Calculated properties

PBEsol predicts that In2GaAs3 (Imm2) has an average volume per atom of 26.2 Å^3/atom.